Simulation summary

A surface Ru atom (bonded to O and 9 Ru, and to C and Co of the adsorbate; 1.1 Å below the adsorbate-free surface's top heavy atom; one of 2 alike) beside intact adsorbed CoCp(CO)2 on Ru(0001), with a quarter layer of O in hcp hollows (2×2) (coverage 0.99 per nm²) was studied in RPBE ΔSCF on r2SCAN+rVV10 geometries (remark: its lab check passed, but had no case like this), where its binding energy Eb of the ruthenium 3d5/2 level with respect to the Fermi energy after calibration to one experimental line equals 280.15 eV and its Ru 3d5/2 relative binding energy (substrate line set to zero) equals 0.16 eV.